vdW-DF3-opt2 gives Hf2PdCu2 in P4/mbm (remark: doubtful: it includes the strain energy of another functional's geometry) an enthalpy of formation of -0.35 eV/atom. BLYP gives a Se$_{N}$ center in Al$_6$C$_3$N$_2$ in No. 166 (1 out of 8) a calculated highest occupied to lowest unoccupied eigenvalue gap of 0.000 eV. r2SCAN predicts that a (10$\bar{1}$0) slab of Pd$_6$Sn$_2$Si (film thickness ~12 Å, plane indexed on the ordered lattice, Ag replacing the outermost Pd atoms) has a mean density of states in a window of roughly ±0.2 eV centred on E$_F$ of 0.306 states/eV per atom. LDA predicts that a two-dimensional (2D) nanosheet of HfV$_2$SnS$_8$ in No. 6 (layer count 1) has a WF of 6.11 eV. PBEsol gives Co3SiGe2 in P-3m1 a compression modulus of 192 GPa. HISS gives Zr$_3$V$_2$Ag in No. 123 a calculated VBM–CBM gap of 0.00 eV. PBEsol gives a Ge$_{Al}$ center (site 3 of 3) in SrAl$_{12}$ in No. 12 (1 out of 24) an energy of substitution of 0.06 eV. LDA gives a (001) film of NiBiSe (about 9 Å thick, with Sb for the outermost Bi) a WF of 4.78 eV.